{"compound": "gallium(III) phosphide", "system": "point defect O_i, neutral", "method": "HSE06", "remark": "rough, as an atom is too loosely held to be harmonic", "O–P stretching force constant for the nearest P atom [eV/Å²]": 32.4, "O–Ga stretching force constant for the nearest Ga atom [eV/Å²]": 15.1, "radial O–Ga force constant kr (2nd closest neighbouring Ga atom) [eV/Å²]": 0.7, "radial O–P force constant kr (2nd closest neighbouring P atom) [eV/Å²]": 2.0, "O–P stretching force constant for the 3rd nearest P atom [eV/Å²]": 1.7}